## monoclinic hafnium(IV) oxide, Nb replacing Hf (NbHf), net spin 0 μB at charge +1 and 1 μB at charge 0
HISS results
remark: such values missed their lab check
emission linewidth at 0 K for electron capture by the +1 charge state: 0.61 eV

## beta-trisilicon tetranitride, Rh replacing Si (RhSi), net spin 2 μB at charge -1 and 3 μB at charge -2
HSE06 hybrid DFT results
remark: such values missed their lab check
emission linewidth at 0 K for electron capture by the -1 charge state: 0.55 eV
full width at half maximum of the emission band at 0 K for hole capture at charge -2: 0.50 eV

## diamond cubic elemental silicon (#227), Si vacancy adjacent to substitutional N (VSi–NSi), net spin 1 μB at charge 0 and 0 μB at charge -1
r2SCAN meta-GGA results
remark: the spin is unsure; such values missed their lab check
full width at half maximum of the emission band at 0 K for hole capture at charge -1: 0.08 eV

## 4H-carborundum (#186), Si vacancy defect (VSi), on the quasi-cubic site of Si, net spin 2 μB at charge -2 and 1 μB at charge -3
HISS results
remark: such values missed their lab check
full width at half maximum of the emission band at 0 K for hole capture at charge -3: 0.43 eV

## corundum (aluminum(III) oxide), interstitial C atom (C(i)), net spin 1 μB at charge +1 and 0 μB at charge 0, in a metastable form at charge +1
r2SCAN meta-GGA results
remark: one charge is never the lowest (negative U); such values missed their lab check
emission linewidth at 0 K for electron capture by the +1 charge state: 0.82 eV
full width at half maximum of the emission band at 0 K for hole capture at charge 0: 0.76 eV

## wurtzite gallium mononitride, Ge replacing N (GeN), net spin 0 μB at charge +5 and 1 μB at charge +4, in a metastable form at charge +5
r2SCAN meta-GGA results
remark: it has rearranged away from the named sites; the same atoms are lower as another defect; one charge is never the lowest (negative U); an unsure charge correction; one charge would lose its carrier to a band; such values missed their lab check
emission linewidth at 0 K for electron capture by the +5 charge state: 0.38 eV